Calculated properties

crystal, symmetry, lab value, method, D_calc [g cm⁻³], energy above the lowest-energy combination of other phases [meV/atom], cohesive energy [eV/atom]
thallium gallium diselenide (TlGaSe2), I4/mcm, "density = 6.72 g/cm³ (TlSe type, high-pressure form II, directly measured density)", r²SCAN+rVV10, 6.94, -81, 3.37
marcasite-type FeSe2, Pnnm, "density = 7.134 g/cm³ (ferroselite, 298 K, X-ray cell volume)", DFT-r2SCAN, 7.19, 21, 3.54